DFT results

Within HSE, Mo9W2Nb (space group Immm) (+1.5% isotropic strain within the (010) plane) is found to have a calculated E_gap of 0.0 eV.

Al3Ni5 (space group Cmmm) (+3% isotropic strain within the (010) plane) was studied in optB88-vdW, where its calculated E_gap equals 0.0 eV.

Within PBEsol+SOC, ZnIrBa2O6 (space group Fm-3m) (external pressure of 6 GPa) (remark: not the ground state) is found to have a calculated E_gap of 0.0 eV.

Within GGA-PBEsol, ordered Sn0.25Ge0.75O (space group R3) is found to have a calculated E_gap of 1.7 eV.

VHfN2 (space group P-6) (at the lattice parameters of NbVN2) was studied in vdW-DF2, where its calculated E_gap equals 0.0 eV.

GaTlSSe (space group R3m) was studied in HISS, where its calculated E_gap equals 1.1 eV.

AuV4 (space group I4/m) (at the lattice parameters of Ta4Au) was studied in HSE, where its calculated E_gap equals 0.0 eV.

Within PBEsol+D3, PH2F3 (space group Cmcm) (external pressure of 2 GPa) is found to have a calculated E_gap of 5.6 eV.

Within evGW0@r2SCAN, AgYSr2Se4 (space group P2/m) is found to have a calculated E_gap of 2.1 eV.

Within HSE, YIrCoO6 (space group P312) (remark: not the ground state; doubtful) is found to have a calculated E_gap of 1.2 eV.

Within TM, TiSSe (space group R-3m) is found to have a calculated E_gap of 0.0 eV.

D022 Ni3V (+1.5% isotropic strain within the (001) plane) was studied in HSE, where its calculated E_gap equals 0.0 eV.